Computed values

layer of (100)-oriented o-HfO2 with an amorphous SiO2 underlayer, Si atom (bonded to 5 O at 1.66 to 1.82 Å; bonded to the added O; 3.4 Å into the amorphous SiO2 from the interface) at interstitial O (charge -2; 4.1 Å into the amorphous SiO2 from the interface) in a stack by PBEsol ΔSCF on HSE06 geometries (remark: atoms' shifts narrowly missed their lab check; one small model of the interface; atoms move off their sites; the frozen core made Si's shifts 12% too large in test molecules) -> screening part of the defect-induced Si 2p core-level shift (same atom, with vs. without the defect) -0.23 eV